When an O atom (bonded to 1 In, 1 Ga and 1 Zn; 2.62 Å from the defect) at an O vacancy holding one H (charge -1; as H on metal; the missing O was bonded to 2 Ga and 1 Zn; nearest metals In at 2.0 Å, In at 2.1 Å, In at 2.4 Å, Ga at 2.8 Å and Ga at 3.5 Å) in amorphous InGaZnO4 (a-InGaZnO4) is calculated with r2SCAN (remark: not checked against measurements; a learned potential made the glass; it may ionize in a larger cell; metals trap two of the electrons, and in HSE06 such forms are almost never as stable as charge +1; without the cell's charged background, about 0.2 eV higher per unit of positive charge; with the core hole its sign may differ), the initial-state oxygen 1s core-electron binding energy minus its mean value in the film without defects is -0.29 eV and the O 1s BE shift (initial state only, same atom, defective minus pristine) is -0.40 eV.